First-principles data

Compound; Space group; System; Theory; Mean Te 3d5/2 binding energy with a core hole [eV]; Range of the Te 3d5/2 binding energies over the sites [eV]
Cu3HfTe4; Pmc21; element: Te; r2SCAN, with a core hole; 572.23; 0.69